First-principles data

According to r²SCAN+rVV10, a surface O atom (bonded to 2 Hf, and to Hf of the adsorbate; 0.6 Å below the adsorbate-free surface's top heavy atom) beside intact adsorbed HfI4 on hydroxylated monoclinic HfO2(-111), with 2.3 terminal OH and 2.3 bridging OH per nm² (coverage 0.76 per nm²) (remark: at best metastable, as a reacted form is lower; a bond of the surface opens) has a shortest O–Hf bond of 2.15 angstrom, a maximum O–Hf bond length of 2.32 angstrom and a substrate–adsorbate bond distance d(O–Hf) of 1.88 angstrom.